## monoclinic Au2SrBa3O (C2/m, No. 12)
DFT-PBEsol results
lattice constant a: 7.183 Å
b lattice parameter: 16.64 Å
c-axis lattice parameter: 4.904 Å
volumetric mass density: 7.041 g cm⁻³
⟨d_NN⟩: 2.832 Å

## tetragonal In2Zr6N (P4/mmm, No. 123)
DFT-r2SCAN results
lattice constant a: 4.492 Å
c-axis lattice parameter: 8.991 Å
volumetric mass density: 7.239 g cm⁻³
⟨d_NN⟩: 2.663 Å
minimum distance from Zr to its nearest neighbors: 2.246 Å
distance from zirconium to the furthest atom in its first coordination sphere: 3.177 Å

## orthorhombic Zn3CdSe2Te2 (Pmm2, No. 25)
DFT-PBEsol results
lattice constant a: 4.205 Å
b lattice parameter: 4.228 Å
c-axis lattice parameter: 11.93 Å
volumetric mass density: 5.652 g cm⁻³
⟨d_NN⟩: 2.547 Å

## cubic GaVF3 (Pm-3m, No. 221)
DFT-r2SCAN results
lattice constant a: 4.116 Å
volumetric mass density: 4.231 g cm⁻³
⟨d_NN⟩: 2.228 Å

## tetragonal TiHfSr2O6 (P4/mmm, No. 123), at a pressure of 10 GPa
DFT-HSE06 results
lattice constant a: 3.954 Å
c-axis lattice parameter: 7.841 Å
volumetric mass density: 6.741 g cm⁻³
⟨d_NN⟩: 2.098 Å
minimum distance from Sr to its nearest neighbors: 2.724 Å
distance from strontium to the furthest atom in its first coordination sphere: 2.845 Å

## Sr2SiCN4 (C2/m)
DFT-PBEsol results
lattice constant a: 11.31 Å
b lattice parameter: 3.987 Å
c-axis lattice parameter: 6.623 Å
volumetric mass density: 3.187 g cm⁻³
⟨d_NN⟩: 1.700 Å
conventional unit cell angle β: 108.7 deg

## tetragonal ordered BaZn3.5Cd0.5 (P-4m2, No. 115), uniaxially strained by -1% along [110]
DFT-r2SCAN results
lattice constant a: 4.532 Å
c-axis lattice parameter: 11.08 Å
volumetric mass density: 6.166 g cm⁻³
⟨d_NN⟩: 2.818 Å
minimum distance from Ba to its nearest neighbors: 3.452 Å
distance from barium to the furthest atom in its first coordination sphere: 3.938 Å

## Sc6ZnS2 (P-62m), P-62m order with 0% unlike pairs
DFT-r2SCAN results
lattice constant a: 7.319 Å
c-axis lattice parameter: 3.709 Å
volumetric mass density: 3.853 g cm⁻³
⟨d_NN⟩: 2.767 Å